DFT results

* CaMnCl4 (I41/a): r²SCAN+U density 2.69 g/cm³, energy above competing phases 37 meV/atom
* CeMo2Fe10 (Immm): r2SCAN largest atomic moment 2.94 μB, magnetisation 1.47 T, size of the spin polarisation at Fermi level 28 %